Calculated properties

compound	case	theory	remark	average defect-induced change in the initial-state O 1s binding energy of the same atoms [eV]
amorphous In-Ga-Zn oxide (In:Ga:Zn = 5:1:6)	11 O atoms (those within 4 Å of the defect) at an O vacancy (charge +2; the missing O was bonded to 1 In and 2 Zn; nearest metals In at 2.2 Å, Zn at 2.7 Å, Zn at 2.8 Å, Zn at 2.8 Å and Zn at 3.0 Å)	r²SCAN	not checked against measurements; a learned potential made the glass; includes a lasting rearrangement of the glass; without the cell's charged background, about 0.2 eV higher per unit of positive charge	0.03
low-density non-crystalline InGaZnO$_4$ (mass density 5.53 g/cm³)	13 non-hydroxyl O atoms (those within 4 Å of the defect) at interstitial H (charge +1; as a hydroxyl; nearest metals Zn at 2.4 Å, Ga at 2.7 Å, Zn at 2.8 Å, Ga at 2.8 Å and Zn at 2.9 Å)	r²SCAN	not checked against measurements; a learned potential made the glass; without the cell's charged background, about 0.2 eV higher per unit of positive charge	0.11
amorphous In-Zn-O with In:Zn = 2:1	10 non-hydroxyl O atoms (those within 4 Å of the defect) at interstitial H (charge -1; as a hydroxyl; nearest metals Zn at 2.4 Å, In at 2.8 Å, In at 2.9 Å, In at 3.0 Å and In at 3.1 Å)	r²SCAN	not checked against measurements; a learned potential made the glass; metals trap two of the electrons, and in HSE06 such forms are almost never as stable as charge +1; without the cell's charged background, about 0.2 eV higher per unit of positive charge	0.11
a-In–Ga–Zn–O with cation ratio In:Ga:Zn = 2:1:3	12 O atoms (those within 4 Å of the defect) at interstitial H (charge -1; as H on metal; nearest metals Zn at 1.7 Å, Zn at 1.9 Å, Zn at 2.5 Å, Zn at 2.8 Å and Zn at 3.1 Å)	r²SCAN	not checked against measurements; a learned potential made the glass; usually not the lowest form at this charge; includes a lasting rearrangement of the glass; without the cell's charged background, about 0.2 eV higher per unit of positive charge	-0.11
a-In–Ga–Zn–O with cation ratio In:Ga:Zn = 2:1:1	19 O atoms (those within 4 Å of the defect) at an O vacancy with one H 2.9 Å away (charge -1; as H on metal; the missing O was bonded to 2 In, 1 Ga and 1 Zn; the metals nearest to the vacant site are Ga at 1.6 Å, In at 1.9 Å, Zn at 2.3 Å, In at 2.3 Å and Zn at 3.0 Å)	r²SCAN	not checked against measurements; a learned potential made the glass; it may ionize in a larger cell; metals trap two of the electrons, and in HSE06 such forms are almost never as stable as charge +1; without the cell's charged background, about 0.2 eV higher per unit of positive charge	-0.08
a-In–Ga–Zn–O with cation ratio In:Ga:Zn = 1:1:2	13 non-hydroxyl O atoms (those within 4 Å of the defect) at interstitial H (charge -1; as a hydroxyl; nearest metals Zn at 2.4 Å, Zn at 2.5 Å, Zn at 2.5 Å, Ga at 2.5 Å and Zn at 2.9 Å)	r²SCAN	not checked against measurements; a learned potential made the glass; it may ionize in a larger cell; metals trap two of the electrons, and in HSE06 such forms are almost never as stable as charge +1; without the cell's charged background, about 0.2 eV higher per unit of positive charge	0.05
amorphous In-Ga-O with In:Ga = 1:5	12 non-hydroxyl O atoms (those within 4 Å of the defect) at interstitial H (charge -1; as a hydroxyl; nearest metals Ga at 2.4 Å, Ga at 2.6 Å, Ga at 2.7 Å, Ga at 2.7 Å and Ga at 2.8 Å)	r²SCAN	not checked against measurements; a learned potential made the glass; metals trap two of the electrons, and in HSE06 such forms are almost never as stable as charge +1; without the cell's charged background, about 0.2 eV higher per unit of positive charge	-0.05